Within hybrid DFT (HSE06), intermetallic W2PtPd3 [No. 25] is found to have a density of states N(E) averaged over approximately E_F ± 0.2 eV of 0.422 states/eV per atom.